## BaPtAs2O8 (space group C2/m), neutral O vacancy defect (site 2 of 3), 36-atom cell, from the pure elements
SevenNet-l3i5+D3(BJ) (machine-learned potential) results
formation enthalpy: 1.97 eV

## Pd4NiPt (space group P1)
hybrid DFT (HSE06) results
mean density of states in a window of roughly ±0.4 eV centred on E_F: 0.509 states/eV per atom
spin polarisation of the electronic states near the Fermi level: -43.27 %
maximum local spin moment: 1.505 μB